Computed values

Q: What does PBEsol give for the point defect Zr_Ta in TaTlF6 in Fm-3m, No. 225 (1 in 4)?
A: The lattice constant a is 9.046 Å, the mean distance from the doped site to its 6 nearest neighbours is 2.013 Å and the change in volume per atom is -11.08 %.

Q: What does r2SCAN+D3(BJ) give for the point defect Bi_S (site 6 of 6) in SnTiS3Se in P3m1, No. 156 (5.56% Bi)?
A: The lattice constant a is 3.606 Å, the lattice constant c is 23.65 Å, the mean distance from the doped site to its 3 nearest neighbours is 2.946 Å and the change in volume per atom is 0.613 %.

Q: What does r2SCAN give for Mn substituting for Cu in Hf4Ir3Cu in Pmm2 (1 in 4)?
A: The lattice constant a is 3.148 Å, the lattice constant b is 4.413 Å, the lattice constant c is 10.13 Å, the mean distance from the doped site to its 11 nearest neighbours is 2.811 Å and the change in volume per atom is -0.501 %.

Q: What does r2SCAN give for the point defect Cl_Br (site 1 of 6) in GaRbBr6 in P1, No. 1 (8.33% Cl)?
A: The lattice constant a is 6.318 Å, the lattice constant b is 6.845 Å, the lattice constant c is 7.421 Å, the mean distance from the doped site to its nearest neighbour is 2.184 Å and the change in volume per atom is -1.324 %.

Task: estimate the HSE06 result for the point defect P_O (site 1 of 3) in Pb2NaO6I in P21/c, No. 14 (1 in 24).
Answer: lattice constant a 6.043 Å, lattice constant b 5.736 Å, lattice constant c 10.35 Å, mean distance from the doped site to its nearest neighbour 2.425 Å and change in volume per atom 4.015 %

Q: What does r2SCAN give for I substituting for Te in Cu2ZnSiS2Te2 in Fmm2 (1 in 8)?
A: The lattice constant a is 7.853 Å, the lattice constant b is 8.054 Å, the lattice constant c is 11.28 Å, the mean distance from the doped site to its 4 nearest neighbours is 2.736 Å and the change in volume per atom is 1.212 %.

Q: What does r2SCAN give for the point defect Sn_Sb (site 2 of 3) in Al6AsSb5 in C2, No. 5 (1 in 20)?
A: The lattice constant a is 13.62 Å, the lattice constant b is 6.106 Å, the lattice constant c is 8.599 Å, the mean distance from the doped site to its 4 nearest neighbours is 2.649 Å and the change in volume per atom is 0.096 %.

Q: What does r2SCAN give for Mg3CdO4 in Cmmm?
A: The lattice constant a is 6.186 Å, the lattice constant b is 8.719 Å and the lattice constant c is 3.070 Å.

Q: What does r2SCAN give for the point defect Mn_V (8-fold site) in V5CAs3 in P63/mcm, No. 193 (1 in 20)?
A: The lattice constant a is 7.096 Å, the lattice constant c is 5.270 Å, the mean distance from the doped site to its 8 nearest neighbours is 2.563 Å and the change in volume per atom is 0.544 %.

Task: estimate the PBEsol result for α-MoB2 in P6/mmm, No. 191.
Answer: lattice constant a 3.019 Å and lattice constant c 3.277 Å
Measurements on MoB2 (P6/mmm) find a = 3.04, c = 3.06 Å (C32, 68 at% B).

Task: estimate the r2SCAN result for V8Ta3Hf in P3m1, No. 156.
Answer: lattice constant a 5.092 Å and lattice constant c 8.113 Å

Q: What does r2SCAN give for the point defect Zn_Ag in AgScSe2 in P-3m1, No. 164 (1 in 9)?
A: The lattice constant a is 3.895 Å, the lattice constant c is 6.582 Å, the mean distance from the doped site to its 6 nearest neighbours is 2.793 Å and the change in volume per atom is -0.893 %.

Q: What does r2SCAN give for Bi substituting for Si in Zr2Si in I4/mcm (1 in 8)?
A: The lattice constant a is 6.676 Å, the lattice constant c is 5.376 Å, the mean distance from the doped site to its 10 nearest neighbours is 2.919 Å and the change in volume per atom is 2.932 %.

Task: estimate the r2SCAN result for BiCu3S4 in I-42m, No. 121.
Answer: lattice constant a 5.470 Å and lattice constant c 10.80 Å

Task: estimate the r2SCAN result for RbCu4Se3 in P4/mmm.
Answer: lattice constant a 4.009 Å and lattice constant c 10.02 Å

Q: What does r2SCAN give for the point defect O_N (site 1 of 3) in Nb3ZrCN3 in P3m1, No. 156 (1 in 12)?
A: The lattice constant a is 3.047 Å, the lattice constant c is 11.07 Å, the mean distance from the doped site to its 6 nearest neighbours is 2.285 Å and the change in volume per atom is 0.227 %.